Simulation summary

Formula, Space group, Theory, Average electron effective mass [m_e]
MgSn3O4, P4mm, DFT (LDA), 0.49
monoclinic Y2O3, -, DFT (LDA), 1.06